Simulation summary

1. monoclinic hafnium oxide (P2_1/c), Mg–N complex (Mg_Hf–N_O), charge 0, spin 1/2, on the O site with 3 Hf at a mean 2.08 Å, about C1 symmetry, nucleus: O with 3 Hf at 2.14 to 2.18 Å and 1 Mg at 2.29 Å, 2.67 Å from the atom with the most spin: HSE06 (remark: the sign means little, as η is near 1) ¹⁷O quadrupolar coupling constant CQ -0.95 MHz, η 0.98
2. MgO (Fm-3m), Na on Mg's site next to Ti on Mg's site, charge -1, spin 1, about C2v symmetry, nucleus: O with 6 Mg at 2.10 to 2.11 Å, 4.72 Å from the atom with the most spin, mean of 4 alike: r²SCAN on HSE06 geometries ¹⁷O quadrupolar coupling constant CQ 0.07 MHz, net spin within the atom's Voronoi cell 0.001 electrons
3. m-zirconia, Se substituting for O (Se_O), charge +3, spin 1/2, on the O site with 3 Zr at a mean 2.09 Å, about C1 symmetry, nucleus: O with 3 Zr at 2.07 to 2.18 Å, 2.49 Å from the atom with the most spin: r²SCAN on HSE06 geometries (remark: this charge is never the stable one) ¹⁷O quadrupolar coupling constant CQ -1.70 MHz, net spin within the atom's Voronoi cell 0.136 electrons
4. α-Al2O3 (R-3c), interstitial Ag, charge +2, spin 1/2, about Ci symmetry, nucleus: O with 4 Al at 1.85 to 1.98 Å, 4.63 Å from the atom with the most spin, mean of 2 alike: r²SCAN on HSE06 geometries ¹⁷O quadrupolar coupling constant CQ 2.27 MHz, net spin within the atom's Voronoi cell 0.008 electrons
5. cubic yttrium oxide (Ia-3), Hf–O complex (Hf_Y–O_i), charge 0, spin 1/2, on the Y site with 6 O at a mean 2.28 Å, about C1 symmetry, nucleus: O with 1 O at 2.16 Å, 1 Hf at 2.18 Å and 3 Y at 2.27 to 2.49 Å, 2.16 Å from the atom with the most spin: r²SCAN on HSE06 geometries (remark: this charge is never the stable one) ¹⁷O quadrupolar coupling constant CQ -4.89 MHz, net spin within the atom's Voronoi cell 0.348 electrons
6. HfZrO4 (Pc), Sc on Hf's site next to Y on Hf's site, polar orthorhombic phase, Hf and Zr in alternate (001) planes, charge -1, spin 1/2, about C1 symmetry, nucleus: O with 2 Zr at 2.05 to 2.17 Å and 1 Hf at 2.16 Å, 2.82 Å from the atom with the most spin: r²SCAN on HSE06 geometries (remark: this charge is never the stable one) ¹⁷O quadrupolar coupling constant CQ 1.81 MHz, net spin within the atom's Voronoi cell 0.016 electrons
7. α-quartz silica (P3_221), N–Zr complex (N_O–Zr_Si), charge +2, spin 1/2, about C1 symmetry, nucleus: O with 1 Si at 1.63 Å and 1 Zr at 1.91 Å, 2.76 Å from the atom with the most spin: r²SCAN on HSE06 geometries ¹⁷O quadrupolar coupling constant CQ -2.64 MHz, net spin within the atom's Voronoi cell 0.023 electrons
8. hexagonal La2O3 (P-3m1), N on O's site next to Si on La's site, charge +3, spin 1/2, on the O site with 4 La at a mean 2.39 Å, about C1 symmetry, nucleus: O with 1 N at 1.36 Å and 4 La at 2.71 to 3.03 Å, 1.36 Å from the atom with the most spin: r²SCAN on HSE06 geometries ¹⁷O quadrupolar coupling constant CQ -11.5 MHz, net spin within the atom's Voronoi cell 0.275 electrons